Compound, Space group, Functional, Energy released on reaction with solid S (RPA) [eV per S atom]
cubic Cu7Ge, Fm-3m, the RPA on a reaction (on r²SCAN's orbitals), 0.79
cubic Ni7Si, Fm-3m, the RPA on a reaction (on r²SCAN's orbitals), 0.87